Calculated properties

1. rutile TiO2 (P42/mnm), Y-on-Ti substitution (Y_Ti), charge 0, spin 1/2, about C1 symmetry, nucleus: Ti with 6 O at 1.83 to 2.11 Å, 2.11 Å from the atom with the most spin: r2SCAN on HSE06 geometries (remark: in a test radical the isotropic part was over 25% off the all-electron value) isotropic ⁴⁷Ti hyperfine coupling a 4.17 MHz, axial ⁴⁷Ti hyperfine coupling b (A∥ = a + 2b) -0.23 MHz